strontium hexaaluminate (SrAl₁₂O₁₉), (101̄0) facet, terminated by Sr (out of SrAl₆O₂), with O, a half layer of O, Al₆O₂ (out of SrAl₆O₂) and 2 O beneath | r2SCAN | surface energy 2.03 J m-2
CaHf₂Rh₃ in P4/mmm, no. 123, (101) facet, Hf-terminated, with Rh beneath | r2SCAN | surface energy 1.95 J m-2
Y4Mg3Ru2 in P2/m, (100) surface, ending in half a plane of Mg over Y | r2SCAN | surface energy 0.76 J m-2
parkerite-type Ni₃Bi₂S₂, (111) facet, terminated by a half layer of Ni, with S beneath | r2SCAN | surface energy 0.58 J m-2
RbNdW₂O₈ in C2/c, no. 15, (201̄) facet, terminated by O (out of 3 O), with 2 O (out of 3 O), W, O, RbNd, O, W, 3 O, 3 O and W beneath | r2SCAN | surface energy 0.67 J m-2
ordered Sn₀.₂₅Ge₀.₅Si₀.₂₅ in I4̄2d, no. 122, (110) facet, Ge-terminated, with SnSi beneath | r2SCAN | surface energy 1.09 J m-2
Y₄Ge₃ in I4̄3d, no. 220, (100) facet, terminated by a half layer of Ge, with 2 Y beneath | r2SCAN | surface energy 1.38 J m-2
Fe₃AlGe in R3̄m, no. 166, (011̄2) facet, FeAl-terminated, with 2 Fe beneath | r2SCAN | surface energy 1.69 J m-2
La₅NiPb₃ in P6₃/mcm, no. 193, (101̄0) facet, Pb-terminated, with La beneath | r2SCAN | surface energy 0.81 J m-2
Ba₂SnS₃F₂ in Pnma, no. 62, (011) facet, Ba-terminated, with S beneath | r2SCAN | surface energy 0.38 J m-2
alpha-Fe2O3 in R-3c, (10-11) surface, ending in O over Fe | r2SCAN+U | surface energy 1.56 J m-2 [measured: Fe2O3 (R-3c): mean surface energy 1.35 J/m² (300 K)]
Li₂LaTa₂O₇ in I4/mmm, no. 139, (001) facet, terminated by a half layer of Li, with O beneath | r2SCAN | surface energy 0.87 J m-2